Simulation summary

ZrS$_2$ (P2$_1$/c, No. 14), +1.2% (001) biaxial strain
functional: DFT (PBEsol)
directional harmonic mean hole mass ⟨1/m$_h$*⟩⁻¹: 0.444 m₀
strain energy: 2.397 meV per atom
average of the two in-plane principal stresses (tension taken as positive): 1.661 GPa

Mg$_3$AsBi (Cmme, No. 67)
functional: AM05
remark: doubtful: it relaxed to a cell whose proportions differ from the given one's by over 8%
calculated band-gap energy: 0.0 eV